Simulation summary

PBE predicts that Cd3Ni3Te4 [Pm, no. 6] (ε_biax = -1.6% in the (010) plane) has a near-Fermi-level density of states (DOS, window half-width ≈ 0.2 eV) of 0.497 states/eV per atom.
PET-OMAD-S (machine-learned potential) predicts that Sc5InYN7 [Cm, no. 8] (ε_biax = -1% in the (001) plane) has a cell volume per atom of 12 A^3/atom.
PET-OMAD-S+D3(BJ) (machine-learned potential) predicts that Ga2AlAs3 [P3m1] (+2.4% biaxial strain in the (0001) plane) has a frequency of the lowest Γ-point optical mode (negative values denote imaginary frequencies) of 52.05 cm-1.
PBE+D3(BJ) gives Sb2Sr2ZnFe2O8 [I4/mmm, no. 139] (remark: doubtful: the average over energy may be far from the value at the Fermi level itself, and can even change the other way) a near-Fermi-level density of states (DOS, window half-width ≈ 0.4 eV) of 0.303 states/eV per atom and a spin polarization P close to the Fermi level of -47.67 %.
PBEsol+D3(BJ) gives a sheet of CdH2O2 a frequency of the lowest Γ-point optical mode (negative values denote imaginary frequencies) of 223.9 cm-1.
SevenNet-0 (machine-learned potential) predicts that NbHfPb2O6 [P4/mmm, no. 123] (-3% [100] uniaxial strain) has a cell volume per atom of 14 A^3/atom.
PBE+U gives Ni3YB4O12 [R32, no. 155] a magnetization M of 0.1 μ_B/atom.
PET-OMat-S (machine-learned potential) predicts that NiPt3Si4 [Pm, no. 6] (ε_biax = +1% in the (001) plane) has a strain energy of 2.298 meV/atom and a mean in-plane stress (negative in compression) of 2.487 GPa.
PBEsol predicts that Na2K3Cl5 [Immm, no. 71] (uniaxial strain ∥ [010]: +1%, transverse dimensions constant) has a strain energy of 0.004 meV/atom and an applied uniaxial stress (σ > 0 for tension) of 0.443 GPa.
PBE gives Ni3CoGeSi3 [Pm, no. 6] (shear strain of +2.25% between the [100] and [010] directions) a near-Fermi-level density of states (DOS, window half-width ≈ 0.2 eV) of 0.281 states/eV per atom.
r2SCAN+D3(BJ) predicts that MgSnCd2O4 [P4mm, no. 99] has an electron effective mass of 0.21 m0.
PBE predicts that GaScN2 [P4/mmm, no. 123] (+4.5% biaxial strain parallel to (001), zero out-of-plane strain) has a strain energy of 51.41 meV/atom and a mean in-plane stress (negative in compression) of 14.91 GPa.